First-principles data

Sc(NH2)3 [P-1] | r²SCAN+D3 | average volume per atom: 9.6 Å3/atom